First-principles data

FePt$_{2}$Zn [Pmmm], all spins aligned parallel / optPBE-vdW / atomic volume: 14.6 A^3/atom
ZrPd6Ga [Amm2], +1.5% biaxial strain in the (001) plane / PBEsol / calculated VBM–CBM gap: 0.00 eV
Zr4N2O5 [I4cm] / PBEsol (remark: without LO-TO splitting) / highest optical phonon frequency at Γ: 753 cm^-1
BiCrO$_{3}$ (bismuth chromite) [R3c] / PBEsol (remark: not the ground state) / magnetic moment: 0.60 μB/atom [experiment: BiCrO3 (C2/c): saturation moment per atom 0.01 μB (in a saturating field, approximate weak net moment of antiferromagnet, below 120 K)]
In4Te2SeS [R3m] / r2SCAN+D3(BJ) / second-order elastic constant C$_{33}$: 28.98 GPa / second-order elastic constant C$_{44}$: 10.04 GPa / Poisson's ratio (Voigt–Reuss–Hill average): 0.262
Mg$_{4}$ZnS$_{5}$ [R-3m] / PBEsol / formation energy per atom: -1.29 eV/atom
CBr$_{2}$Se$_{4}$ [Pna2$_{1}$] / PET-OMAD-S (machine-learned potential) (remark: doubtful: it includes the strain energy of another functional's geometry) / formation energy per atom: 0.11 eV/atom
CuBC$_{4}$N$_{4}$ (copper(I) tetracyanoborate) [P-43m], biaxially strained by +1% in the (110) plane / rSCAN / calculated VBM–CBM gap: 3.35 eV
La2AlSi2 [Immm] / PBEsol / DOS within ~0.2 eV of E$_{F}$: 0.773 states/eV per atom / VRH shear modulus G: 48.30 GPa / Hill Young's modulus E$_{H}$: 119.5 GPa / Poisson's ratio (Voigt–Reuss–Hill average): 0.237 / polycrystalline longitudinal elastic wave velocity v$_{l}$: 5.153 km/s / transverse elastic wave velocity in the polycrystal: 3.023 km/s
Y$_{3}$ScAl$_{4}$O$_{12}$ [Pm] / PBEsol / VRH shear modulus G: 117.7 GPa / Hill Young's modulus E$_{H}$: 297.0 GPa / Poisson's ratio (Voigt–Reuss–Hill average): 0.261 / polycrystalline longitudinal elastic wave velocity v$_{l}$: 8.444 km/s / transverse elastic wave velocity in the polycrystal: 4.800 km/s
Hf$_{3}$PtS$_{7}$Se [P3m1] / SCAN / electron effective mass m*: 0.60 m_e
YPdAl$_{5}$ [P4/mmm], +0.5% uniaxial strain parallel to [100] / PET-OMAD-S (machine-learned potential) / atomic volume: 18.0 A^3/atom
Co$_{4}$Pd$_{5}$Ni [P2/m] / PBEsol+DMFT / largest screened d-shell local moment in the paramagnetic phase: 1.809 Bohr magnetons / largest instantaneous d-shell moment m$_{inst}$: 1.953 Bohr magnetons
Cu3AuZn [C2/c] / r2SCAN / length of lattice vector a: 4.555 Å / b: 13.31 Å / c: 4.579 Å / calculated density: 11.44 g/cm3 / mean NN distance: 2.595 Å / β (conventional cell): 108.7 °
Mo10CuAgAl4 [I-42m] / SevenNet-0 (machine-learned potential) / second-order elastic constant C$_{44}$: 47.28 GPa / Poisson's ratio (Voigt–Reuss–Hill average): 0.338 / polycrystalline longitudinal elastic wave velocity v$_{l}$: 5.900 km/s / transverse elastic wave velocity in the polycrystal: 2.916 km/s / Debye temperature from elastic constants: 391.2 K
Rh2Pd7 [Fmmm] / r2SCAN (remark: doubtful; without LO-TO splitting) / highest optical phonon frequency at Γ: 201 cm^-1